DFT results

BaPbHf2O6 in P4/mmm by DFT (r2SCAN) -> E_f -3.19 eV atom⁻¹
LaLuAl2O6 in Fm-3m by TPSS (remark: doubtful: it includes the strain energy of another functional's geometry) -> E_f -3.33 eV atom⁻¹
CrTiCN in Pm by MACE-MPA-0 (machine-learned potential) -> E_f -0.78 eV atom⁻¹
PbSnTi2O6 in P4/mmm by SevenNet-0 (machine-learned potential) -> E_f -2.27 eV atom⁻¹
Rb3BrI2 in P4/mmm by PET-OMAD-S (machine-learned potential) -> E_f -1.65 eV atom⁻¹
Bi2As4SeTe8 in Cm by r²SCAN+D3(BJ) -> E_f -0.08 eV atom⁻¹
SnGeSSe in R3m by PET-OMAD-S (machine-learned potential) -> E_f -0.35 eV atom⁻¹
CoVAsO6 in Cc by r²SCAN+rVV10 (remark: doubtful: it includes the strain energy of another functional's geometry) -> E_f -1.77 eV atom⁻¹
NbZr3O8 in Pmmm by MACE-MPA-0 (machine-learned potential) -> E_f -3.20 eV atom⁻¹
MoVSi in F-43m by MACE-MPA-0 (machine-learned potential) -> E_f 0.30 eV atom⁻¹
GeTiO3 in Amm2 by DFT-PBE -> E_f -2.18 eV atom⁻¹
InGa2AlAs4 in R3m by DFT-PBEsol -> E_f -0.29 eV atom⁻¹
La2MnCoSi2 in P-4m2 by PW91 (remark: doubtful: it includes the strain energy of another functional's geometry) -> E_f -0.55 eV atom⁻¹
CaC6 in Pm-3m by DFT-PBEsol -> E_f 1.91 eV atom⁻¹
InGaO2 in P4mm by rev-vdW-DF2 -> E_f -1.15 eV atom⁻¹
BiNbTe4 in P-6m2 by PBE+D3(BJ) -> E_f -0.15 eV atom⁻¹
KAgH2O2 in Amm2 by DFT-PBE -> E_f -0.82 eV atom⁻¹
NaLiB2O4 in I-4, I-4 order with 33% unlike pairs by LAK (remark: doubtful: it includes the strain energy of another functional's geometry) -> E_f -2.46 eV atom⁻¹
Pt2GaAl2 in P3m1 by PET-OMat-S (machine-learned potential) -> E_f -0.86 eV atom⁻¹
YSc2N3 in Cmcm by DFT (r2SCAN) -> E_f -2.05 eV atom⁻¹
PbSiGe2 in P-4m2 by DFT (r2SCAN) -> E_f 0.20 eV atom⁻¹
Li4CoZnIn2 in R3m by MACE-MPA-0 (machine-learned potential) -> E_f -0.15 eV atom⁻¹
Ag6AlSb in Pmm2 by DFT-PBEsol (remark: doubtful: it includes the strain energy of another functional's geometry) -> E_f -0.01 eV atom⁻¹
Sm2Co12TlSn11 in P-6m2 by DFT-PBE -> E_f -0.10 eV atom⁻¹